1. wurtzite AlN in P63mc, Ge on Al's site next to Hf on Al's site, charge -1, spin 1/2, about Cs symmetry, nucleus: Al with 4 N at 1.86 to 1.90 Å, 3.33 Å from the atom with the most spin, mean of 2 alike: HSE06 (remark: the isotropic part lacks core polarization) aluminum-27 A-tensor principal value closest to zero 23.7 MHz, intermediate-magnitude principal component of A(²⁷Al) 24.0 MHz, principal ²⁷Al hyperfine coupling of largest magnitude 28.3 MHz